Simulation summary

La3PdPt2 [R-3c, rhombohedral]
functional: r2SCAN
formation energy: -1.08 eV per atom

Mo6FeNi3N2 [P2_1, monoclinic]
functional: r2SCAN
formation energy: -0.23 eV per atom

Y6MnBi2 [P-62m, hexagonal]
functional: r2SCAN+rVV10
formation energy: -0.59 eV per atom

Rb2Li2CeO4 [C2/m]
functional: r2SCAN
formation energy: -2.38 eV per atom

Rb2CoPt2Se4 [C2/m, monoclinic]
functional: r2SCAN+rVV10
formation energy: -0.72 eV per atom

Ba3LaTc2O9 [P6_3/mmc, hexagonal]
functional: r2SCAN
formation energy: -2.66 eV per atom

Rh5Zn2SiB2 [P4/mbm, tetragonal]
functional: r2SCAN
formation energy: -0.56 eV per atom

TlCa2MnCl8 [P2/m, monoclinic]
functional: r2SCAN+U+rVV10
formation energy: -1.95 eV per atom

NpHI6 [C2/m]
functional: r2SCAN+rVV10
formation energy: -0.61 eV per atom

C12H16AgBF4N4O2 [P-4]
functional: r2SCAN+rVV10
formation energy: -0.48 eV per atom

MgAu2ZnGa [P3m1, trigonal]
functional: r2SCAN
formation energy: -0.37 eV per atom

Cs2Li2SiSe4 [P-1, triclinic]
functional: r2SCAN+rVV10
formation energy: -1.27 eV per atom